r²SCAN predicts that SbBO3 (R3c) has a formation energy of -1.92 eV per atom.
r²SCAN's bands with HSE06's correction to the gap (with spin-orbit coupling) gives SrCaZn4N4 (P-3m1) (temperature: 300, doping: 20) a calculated band gap with spin-orbit coupling, negative for an overlap of 1.77 eV.
r²SCAN gives ThIrZn (P-62m, hexagonal) a volume of 20.4 Å³ per atom.
r²SCAN predicts that LaRh4B (P6/mmm, hexagonal) (no spin) has a volume of 15.6 Å³ per atom.
r²SCAN gives Sc3Al(BO3)4 (R32, rhombohedral) a density of 3.24 g/cm³, an energy above competing phases of 201 meV/atom and a cohesive energy of 6.72 eV/atom.
r²SCAN gives CsKCrI4 (I-4m2, tetragonal) a volume of 49.0 Å³ per atom.
r²SCAN gives K2Na3TlO4 (P2_1/m, monoclinic) an energy to give off O2 of 4.04 eV per molecule and a mass that the first step gives off as O2 of 3.9 %.
r²SCAN+U predicts that K2Ni2CoF9 (P4/nmm, tetragonal) has a calculated band gap of 2.14 eV.